First-principles data

Pb₂SeSnTe₂ (P3m1) | HSE | calculated energy band gap 0.71 eV